r2SCAN + one-dimensional multiphonon theory with HSE06 coupling predicts that a copper–scandium defect pair (Cu_i–Sc_Hf) in monoclinic hafnium oxide (net magnetization 0 μB (q = 0), 1 μB (q = -1), metastable geometry for q = 0) (remark: one charge is never the lowest (negative U); from an extrapolated curve; such values missed their lab check badly, and real capture can be far faster) has a direct MPE electron capture cross section at 300 K (initial charge 0) of 3.6e-16 cm². HISS predicts that a hydrogen–copper defect pair (H_i–Cu_Zn) in B4 zinc oxide (total magnetic moment 1 μB for q = +1 and 0 μB for q = 0) (remark: such values missed their lab check) has a PL band width W(0 K) for hole capture by the 0 state of 0.45 eV. optB88-vdW//rev-vdW-DF2 gives the reaction Hf(CH3O)(MeCp)2(CH3)(NH2)* → Hf(CH3O)(MeCp)2(CH3)(NH)* + H* on Hf/N-terminated HfN(100) (remark: the same calculation in rev-vdW-DF2 missed its lab check; DFT didn't follow the whole path) an activation energy from the adsorbed reactant of 1.16 eV. RPBE predicts that grain boundary diffusion of C along the Σ5 (210)[001] symmetric tilt grain boundary in fcc Ag (remark: the same calculation in r2SCAN missed its lab check) has a segregation energy from the energetically most favorable site in bulk silver (negative if exothermic) of -0.19 eV. DFT-LDA predicts that B1-phase ZnO with Mn occupying 33.3% of cation sites (fully relaxed Zn32Mn16O48 supercell, one special quasi-random structure) (remark: not checked against measurements) has a unit-cell dimension a of 4.264 Å. harmonic transition-state theory on RPBE//rev-vdW-DF2 gives the reaction Si2H6* → 2 SiH3* on Ru/Si-terminated CsCl-type RuSi(110) precovered with 7.2 Cl per nm² (0.97 nm² cell) (remark: the surface itself rearranges; the layer rearranges into a higher form than its reference, and a lower one may exist; any barrier to entering the layer is left out) a log10 γ (reaction probability per gas-phase collision with the surface, no blocking by the layer, 300 °C) of -10.8. collision-limit rate theory on PW6B95-D3(BJ)//ωB97X-D3(BJ) gives the vapor-phase ligand metathesis of WH3(O)Cl with AlH3 giving WH4(O) and AlH2Cl (remark: not checked against measurements; no saddle was found, and the real rate may be far lower; the pair may be trapped as a complex) an upper bound on log10(k∞/cm³ molecule⁻¹ s⁻¹) at 100 °C of -13.3, an upper bound on log10(k∞/cm³ molecule⁻¹ s⁻¹) at 200 °C of -12.2, an upper bound on log10(k∞/cm³ molecule⁻¹ s⁻¹) at 300 °C of -11.6 and an upper bound on log10(k∞/cm³ molecule⁻¹ s⁻¹) at 400 °C of -11.1. GGA-PBEsol predicts that the band of the antisymmetric C-H stretch of CH3 bonded to C (2 modes per cell) at the reacting site after the step O-H* + (O)2Hf(NEtMe)2* → (O)3Hf(NEtMe)* + HNEtMe (earlier: Hf(NEtMe)4 binds at O-H and loses NEtMe as HNEtMe, then the grafted group loses NEtMe as HNEtMe to another O-H) on SiO2 (amorphous, surface OH: 4.1 nm⁻²) (1.5 nm² surface cell) (remark: not checked against measurements; one small patch, and a learned potential made the glass; the product may have lower forms; rough, from few k-points) has an IR intensity per cell summed over both in-plane directions of 22 km/mol. r2SCAN+rVV10//rev-vdW-DF2 gives Ni(PF3)3(ads) on Ni2Al3(10-11) with Al termination (remark: the same calculation in rev-vdW-DF2 missed its lab check; some starts fell apart, so it may be short-lived) a reaction energy to form it from solid nickel and gaseous HF, PH3 and H2 of -7.79 eV. r²SCAN gives Ti diffusion along the Σ13 (31-40)[0001] symmetric tilt grain boundary in hcp Ru (remark: this method missed its lab check) a [0001] diffusion activation energy, migration plus any defect formation of 3.13 eV and a [5-720] diffusion activation energy, migration plus any defect formation of 3.28 eV. r2SCAN+rVV10 predicts that an isolated Ni adatom on fully H-terminated diamond(111), one H per top C atom (remark: it has partly or wholly broken a bond of the surface) has a nearest H neighbor distance at the minimum-energy binding site of 1.44 Å, a perpendicular height over the clean surface's highest atom, in the most favorable site of 0.65 Å, a q_Bader at the most stable adsorption site of 0.33 e and an absolute Hirshfeld spin moment of the adatom at its most stable site of 0.00 Bohr magnetons. RPBE//rev-vdW-DF2 predicts that the reaction MoO2(acac)2* → MoO(acac)2* + O* on Mo(110) precovered with 4.6 NH per nm² (1.75 nm² cell, acac: acetylacetonate) (remark: the barrier may be too high, as the path starts above the reactants' lowest state; the layer rearranges into a higher form than its reference, and a lower one may exist) has an activation energy from the adsorbed reactant of 0.53 eV and an apparent activation barrier, referenced to the gas-phase reactant of -1.40 eV. LAK on r2SCAN geometries gives an O atom (bonded to 1 Ga and 2 Zn; 3.47 Å from the defect) at an O vacancy (charge +2; the missing O was bonded to 1 Ga and 3 Zn; nearest metals Zn at 2.5 Å, Zn at 2.7 Å, Zn at 2.8 Å, Zn at 2.9 Å and Ga at 3.0 Å) in amorphous ternary oxide containing gallium and zinc in a mole ratio of 1 to 2 (remark: such values missed their lab check; a learned potential made the glass; includes a lasting rearrangement of the glass) a ¹⁷O quadrupole coupling C_Q (eQV_zz/h) of 4.58 MHz. HISS predicts that a vanadium dopant on a tin site in rutile tin dioxide [P42/mnm] (total magnetic moment 1 μB for q = +2 and 0 μB for q = +1) (remark: such values missed their lab check) has a vertical transition energy for radiative electron capture, initial charge state +2 of 1.78 eV and a vertical hole photoionization energy of the defect in charge state +2 of 2.27 eV. GGA-PBEsol predicts that monoclinic (P21/c) HfO2 with Gd on 12.5% of the cation sites and compensating vacancies on 3.12% of the O sites (clamped to the polar phase's (001) plane at +2% biaxial strain, in its own lowest orientation, one quasi-random Hf28Gd4O62 cell) (remark: not checked against measurements) has a total energy relative to the ferroelectric orthorhombic (Pca2_1) film of -59.2 meV per formula unit. optB86b-vdW on r2SCAN geometries predicts that a platinum dopant on a silicon site (Pt_Si) in nickel disilicide (NiSi2) [Fm-3m] (remark: not checked against measurements; may not be converged with the cell's size) has a defect formation energy of dissolved Pt, chemical potentials fixed by bulk Pt and bulk Si of -0.97 eV. HSE06-D3(BJ)//r2SCAN+rVV10 gives the etch step (*Ge)GeF3 + HCl(g) → *GeH + GeClF3(g) (HCl breaking the last Ge-Ge back bond; once the site has reacted with 2 F2) on F-Ge(100) surface (2×1, 1 F on each dimer atom) (cell area 1.28 nm²) (remark: r2SCAN+rVV10 missed its lab check on barriers; may include the relief of strain in an etched pit; other bonds change too) a reverse barrier from the adsorbed products of 0.73 eV. r²SCAN gives an In atom (with a share of the trapped electrons; neighbours O at 2.06, 2.14 and 2.15 Å; nearest metal In at 2.84 Å; 1.44 Å from the defect) at an O vacancy (charge 0; the missing O was bonded to 3 In; nearest metals In at 1.4 Å, In at 2.1 Å, In at 2.2 Å, Ga at 3.1 Å and Zn at 3.3 Å) in a-InGaZnO (In:Ga:Zn = 2:3:1) (remark: such values missed their lab check, which had only other elements; a learned potential made the glass) a ¹¹⁵In quadrupolar coupling constant C_Q of -195 MHz and an asymmetry parameter of the nuclear quadrupole interaction of 0.09. PBEsol on HSE06 geometries predicts that interstitial H (charge +1; 4.7 Å into the amorphous Si3N4 from the interface at the N face (000-1) of Al0.25Ga0.75N; nearest its centre are H at 0.0 Å, N at 1.0 Å and N at 1.9 Å) in a stack of Al0.25Ga0.75N/Si3N4 heterostructure formed on the polar surfaces of Al0.25Ga0.75N (remark: atoms' shifts narrowly missed their lab check; one small model of the interface) has a change in initial-state Si 2p binding energy caused by the defect at one atom 3.3 Å from its centre of 0.37 eV, a defect-induced N 1s BE shift without final-state effects (one atom 3.4 Å from the defect center, lower signed value of the 2 site types there) of 0.30 eV and a defect-induced N 1s core-level binding energy shift (initial-state approximation, single atom at 3.4 Å from the defect centre, higher-valued of 2 groups there) of 0.45 eV. r2SCAN on r2SCAN+rVV10 geometries predicts that the reaction In-O + H2 → In-H + H-O of one molecule with one In-O bond in In2O3 in the amorphous state (on average for 3 bonds taken as representative) (remark: the same calculation in r2SCAN+rVV10 missed its lab check on reaction energies; a learned potential made the glass; the search is unsure in glasses with a metal; reducing the cations instead may be far more favourable) has an energy of reaction from the separated gas molecule and glass, negative when energetically favored of 1.23 eV. ωB97M-V/SMD//B3LYP-D4 gives the intermediate in the aqueous cleavage of the Ti-N bond of TiF3-NHTi(OH)3 (a cluster model of the oxidised surface of a nitride of Ti) by HF (3 further explicit waters, etchant at 1 mol/L, a path on which the metal first binds the new group; at this point: with the bond whole and a new group other than water on the metal) a Wiberg bond index of the Ti–N bond to the leaving group of 0.41, an IAO atomic charge at the Ti centre of 1.64 e, a leaving-nitrogen IAO charge of -0.94 e and a WBI of the newly formed Ti–O bond of 0.35. r²SCAN gives dissolved Re in tungsten carbide (WC) [P-6m2] (Δμi ≤ 0 and vacancy E_f ≥ 0 as the only bounds on the rich limits, no limits from other compounds) (remark: this method missed its lab check) an activation energy for W-vacancy-mediated diffusion at equilibrium under W-rich conditions, referenced to the most stable site of 10.57 eV and a Q (V_W mechanism, equilibrium, C-rich, from the most stable site) of 10.11 eV. ωB97M-V//ωB97X-D3(BJ) predicts that the gas-phase dissociation Zr(NMe2)3(OSiH3)⁻ → Zr(NMe2)2(OSiH3) + NMe2⁻ (remark: not checked against measurements; the ion is at best metastable) has a 0 K dissociation energy of 3.02 eV. optB86b-vdW predicts that the bilayer of one H-WTe2 layer on one polar CuInP2S6 layer (√3×√3 on 1×1 cells, rotated by 30°, the polar layer strained to fit, as the polar layer's dipole switches from away from H-WTe2 to toward it) (remark: not checked against measurements; sensitive to the choice of valence shells) has a change in total energy per unit area of -1.34 meV Å⁻². HSE06 on r2SCAN geometries gives an In atom (bonded to 5 O and 1 H; to 6 O without the defect; 1.92 Å from the defect) at an O vacancy holding two H (charge 0; as two H on metals; the missing O was bonded to 4 In; nearest metals In at 2.2 Å, In at 2.2 Å, In at 2.2 Å, In at 2.4 Å and In at 3.7 Å) in amorphous ternary oxide containing indium and gallium in a mole ratio of 3 to 1 (remark: such values missed their lab check, which had only other elements; a learned potential made the glass; the sign means little, as η is near 1) a ¹¹⁵In quadrupolar coupling constant C_Q of -206 MHz. r²SCAN predicts that a germanium–carbon defect pair (Ge_Zr–C_O) in m-zirconia (most stable configuration of each charge state) (remark: not checked against measurements) has a relaxation volume for q = -2, EF at the VBM of 9.6 Å3, a defect relaxation volume in charge state -2 at EF = E_CBM of 9.4 Å3, a ∂E^f/∂ε_biax, (001) plane, tensile ε > 0, q = -2, EF = VBM of -93 meV/% and a slope of defect formation energy vs. tensile strain, uniaxial stress along [100], charge -2, Fermi level at the valence band edge of -168 meV/%. r2SCAN+rVV10 on r2SCAN geometries predicts that Ni_i in amorphous In2O3 (defect charge +2, ensemble average over cells) (remark: not checked against measurements; a learned potential made the glass; charge or spin leaves the guest in some cells; an electronic state is unsure) has an activation barrier for moving 10 Å from the ground-state site of 2.36 eV. GGA-PBEsol gives Zr segregant at the O-terminated Ir(111)/SiO2(0001) coincidence interface (SiO2 as α-quartz) (A = 0.83 nm² per solute, coincidence lattice of 13:4 surface meshes, azimuthal rotation 13.9°, SiO2 strained by -0.4% and -0.4%) (remark: not checked against measurements; an idealized interface, with no sites tried inside the SiO2; the partner has distorted; may depend strongly on the coverage) an E_seg at the most favorable segregation site, relative to a substitutional site in bulk Ir (negative if bound) of -3.73 eV. ωB97M-V/SMD//B3LYP-D4 gives the breaking of the Si–F bond in Si(OH)3-F by aqueous OH⁻ (1 additional explicit water molecule(s), etchant 1 mol/L, associative pathway) (remark: this method missed its lab check; with so few waters the separated reactants lie too high, so the etchant seems too reactive) an electronic energy of the reactant complex relative to the isolated reactants of -99.6 kJ/mol, an electronic energy of the first saddle point (Si–O bond making with H transfer) relative to the separated-reactant asymptote of -54.7 kJ/mol, an Eel(adduct intermediate) − Eel(separated reactants) of -113.5 kJ/mol, a second-step (Si–F bond scission) transition-state electronic energy relative to the reactants at infinite separation of -94.7 kJ/mol and an Eel(product complex) − Eel(separated reactants) of -109.9 kJ/mol. r2SCAN+rVV10 gives a gain peak (mostly the symmetric C-H stretch of CH3 bonded to C) in the infrared difference spectrum (after less before, reacting groups only, field normal to the surface, 20 cm-1 line width) of the step O-AlMe(OiPr)* + H2O → O-Al(OH)(OiPr)* + CH4 (earlier: AlMe2(OiPr) monomer binds at O-H and loses Me as CH4) on InGaZnO4 (amorphous, surface OH: 6.9 nm⁻²) (1.2 nm² surface cell) (remark: such values missed their lab check in r2SCAN+rVV10; one small patch, and a learned potential made the glass; the product may have lower forms) an ω_harm of 3027 cm^-1. B2GP-PLYP-D3(BJ)//ωB97X-D3(BJ) gives the gas-phase dissociation TeCl(NEt2) → TeCl + NEt2 (remark: not checked against measurements) a bond dissociation energy (BDE) at 0 K of 2.01 eV. r2SCAN on r2SCAN+rVV10 geometries gives an O atom (bonded to H and C, and to La of the surface; donating an H bond to O) of intact adsorbed MeOH on hydroxyl-covered hexagonal La2O3(0001) bearing 10.0 OH groups per square nanometer (coverage 0.83 × 10¹⁴ cm⁻²) (remark: one of several forms of this termination; the surface is metastable, as it has a lower form; a bond of the surface opens) a Bader charge on O in the ground state of -1.27 e.